## LiScC2N4 (C2/m, no. 12)
DFT (PBEsol) results
remark: without LO-TO splitting
maximum zone-center phonon frequency (no LO-TO splitting): 2074 1/cm